We ran scalar-relativistic r²SCAN on an isolated S⁰–Os⁰ atom pair (lowest state found, positive when the dipole vector (− to +) points toward Os) and found that its dipole moment (0.3 Å apart) is -3.61 D, its dipole moment (0.35 Å apart) is -3.03 D, its dipole moment (0.4 Å apart) is -3.30 D, its dipole moment (0.45 Å apart) is -2.82 D, its dipole moment (0.5 Å apart) is -2.47 D and its dipole moment (0.6 Å apart) is -1.63 D.
We ran r²SCAN+rVV10 + harmonic transition-state theory on rescaled r²SCAN geometries and vibrations on interstitial B diffusion in Mo (Im-3m, cubic) (P_B2H6 = P_H2 = 1 bar, hypothetical dilute solution with compound formation suppressed) (remark: the same calculation in r2SCAN missed its lab check on diffusivities; beyond the dilute limit, so only a formal value) and found that its log10 of the permeability in atoms/(m s) (800 °C) is 14.3.
When the gas-phase dissociation MeCHO⁺ → HCO⁺ + CH3 (parent molecule: acetaldehyde) is calculated with ωB97M-V//ωB97X-D3(BJ) (remark: not checked against measurements), the dissociation energy at 0 K is 1.72 eV.
We ran ωB97M-V//ωB97X-D3(BJ) on the gas-phase dissociation Hacac⁺ → CH3CCHC(O)CH3 + OH⁺ (parent molecule: acetylacetone (enol)) (remark: not checked against measurements) and found that its dissociation energy at 0 K is 9.48 eV.